Formula  Symmetry  Method  Result  expt.
B2 CuZn  -  r2SCANh  lattice constant a 2.923 Å  a = 2.95 Å (β' (β-brass), CsCl type, 298 K)
Bi2MoO6  P21/c  PBE0  lattice constant a 17.364 Å; lattice constant b 22.671 Å; lattice constant c 5.646 Å; cell angle β 90.55 degrees  -
fluorapatite (calcium fluoride phosphate)  -  B3LYP  lattice constant a 9.506 Å; lattice constant c 6.886 Å  a = 9.367, c = 6.882 Å (fluorapatite, powder)
tetragonal ScAu2  I4/mmm, #139  DFT (r2SCAN)  volume 18.3 Å³ per atom  -